fcc Cu Σ5(210)[001] STGB (Sc on a host site at the boundary), one Sc atom per 0.14 nm² of boundary, pulled along its normal at 0 K with the lateral lattice held, 30-site bicrystal 3.6 Å across at its narrowest with boundaries 12 Å apart, strain counted from the clean bicrystal's length, tension positive
functional: DFT (PBEsol)
normal stress (at 0% strain): -2.9 GPa
normal stress (at 3% strain): 3.4 GPa
normal stress (at 6% strain): 8.7 GPa
normal stress (at 9% strain): 11.4 GPa
normal stress (at 12% strain): 12.5 GPa
normal stress (at 15% strain): 12.7 GPa

substitutional Cd at the Σ7 (321)[-111] symmetric tilt grain boundary in fcc Al, one Cd atom per 0.30 nm² of boundary, pulled along its normal at 0 K with the lateral lattice held, 52-site bicrystal 4.9 Å across at its narrowest with boundaries 14 Å apart, strain counted from the clean bicrystal's length, tension positive
functional: RPBE
remark: not fully relaxed
normal stress (at 16.5% strain): 4.1 GPa
normal stress (at 24% strain): 3.9 GPa

bcc W, Σ3 (112)[1-10] symmetric tilt GB, pulled along its normal at 0 K with the lateral lattice held, 20-site bicrystal 2.7 Å across at its narrowest with boundaries 13 Å apart, 450 eV cutoff, strain counted from the clean bicrystal's length, tension positive
functional: DFT (PBEsol)
normal stress (at 0% strain): 0.2 GPa
normal stress (at 3% strain): 14.1 GPa
normal stress (at 6% strain): 24.4 GPa
normal stress (at 9% strain): 32.8 GPa
normal stress (at 12% strain): 38.5 GPa
normal stress (at 15% strain): 42.9 GPa